Within HSE06, the (101) surface of NH4NaSO4·2H2O (P212121) (ending in H (out of H5NaO2) over H (out of HO), N, H, H2O, O (out of HO), H4NaO2 (out of H5NaO2) and O, from the bulk band edges) is found to have an ionization potential of 7.18 eV.